We ran DFT-PBEsol on ordered Sn0.25Si0.75O2 (space group C2/m, #12) and found that its average volume per atom is 8.8 A^3/atom.